Calculated properties

RPBE//rev-vdW-DF2 gives CHCHCHCHCHCHO adsorbed on Rh(100) (remark: the same calculation in rev-vdW-DF2 missed its lab check) a formation energy E_f with respect to gaseous CH4, H2O and H2 of 7.26 eV. rev-vdW-DF2 predicts that the OOH adsorbate on Ir(111) with an existing adlayer of 1.9 C5H4Me per nm² (slab cell with a surface area of 1.61 nm²) (remark: this method missed its lab check on clean surfaces; an adsorbed state may be short-lived) has a ΔEf [H2O(g)/H2(g) reference] of 2.92 eV. RPBE//rev-vdW-DF2 predicts that CH3O adsorbed on Ru(0001) precovered with 9.8 CO per nm² (1.02 nm² cell) (remark: the same calculation in rev-vdW-DF2 missed its lab check on clean surfaces) has a formation energy E_f with respect to gaseous CH4, H2O and H2 of 1.47 eV and a weakening of adsorption relative to the clean surface (positive if weaker) of 0.29 eV. RPBE//rev-vdW-DF2 predicts that ZrI2 on aluminum-terminated D0₂₃-structured ZrAl3(110) (remark: the same calculation in rev-vdW-DF2 missed its lab check) has an energy of formation from Zr(s), HI(g) and H2(g) of -3.62 eV.